Within one-shot HSE06 on r2SCAN+rVV10 orbitals and geometries, an unsupported (11-20) film of hexagonal (P-3m1) La2O3, 8 cation layers thick (2 adsorbed H2O per face per 41 Å² surface unit cell, indices based on a 3.9 × 3.9 × 6.1 Å unit cell) (remark: not checked against measurements; sensitive to the arrangement of H) is found to have a change in ionization potential relative to the bare film (from the bulk VBM, averaged over both surfaces) of 0.52 eV.

Within one-shot HSE06 on r2SCAN+rVV10 orbitals and geometries, a freestanding (011)-oriented Hf0.5Zr0.5O2 thin film 8 cation layers thick, cut from the ferroelectric orthorhombic Pca2_1 phase (polar axis: c, ordering: alternate Hf/Zr planes, surface substitution: O → NH, count on each face: 3 per 37 Å² cell) (remark: not checked against measurements; the bare film is only metastable; it may have no barrier to the lower form; sensitive to the arrangement of H; only metastable) is found to have a change in ionization potential relative to the bare film (from the bulk VBM, averaged over both surfaces) of -0.94 eV.

Within r2SCAN+rVV10, a free-standing (011) film of 8 cation layers cut from polar orthorhombic (Pca21) ZrO2 (polar axis c, with 3 HF taken up on each face per 38 Å² cell) (remark: not checked against measurements; the bare film is only metastable; sensitive to the arrangement of H) is found to have a change in ionization potential relative to the bare film (from the bulk VBM, averaged over both surfaces) of 1.45 eV.

a freestanding (100)-oriented cubic fluorite CeO2 (Fm-3m) film 6 cation layers thick (29 Å² surface cell, 1 O swapped for NH on each of the top and bottom faces) was studied in one-shot HSE06 on r2SCAN+rVV10 orbitals and geometries (remark: not checked against measurements; sensitive to the arrangement of H), where its change in ionization potential relative to the bare film (from the bulk VBM, averaged over both surfaces) equals -0.71 eV.

an unsupported (100) nanosheet comprising 6 cationic layers of antipolar Pbca-HfO2 (indexed with a = 10.0 Å, b = 5.2 Å, c = 5.0 Å, 1 × (O → NH) per 26 Å² on each surface) was studied in HSE06 on r2SCAN+rVV10 geometries (remark: not checked against measurements; the bare film is only metastable; sensitive to the arrangement of H), where its change in ionization potential relative to the bare film (from the bulk VBM, averaged over both surfaces) equals -0.87 eV.

Within one-shot HSE06 on r2SCAN+rVV10 orbitals and geometries, brookite TiO2(111) (Pbca, free-standing slab, 4 cation layers) (4 adsorbed HF per face per 74 Å² surface unit cell, indices based on a 9.2 × 5.4 × 5.1 Å unit cell) (remark: not checked against measurements; sensitive to the arrangement of H) is found to have a change in ionization potential relative to the bare film (from the bulk VBM, averaged over both surfaces) of 0.53 eV.